Task: estimate the r2SCAN result for V₄Rh₄ZnIn₃ [I4mm, #107] (remark: doubtful: the cell and its end members may not have kept one structure).
Answer: VRhZn–VRhIn mixing energy (P4/nmm endmembers as reference) 14.20 meV atom⁻¹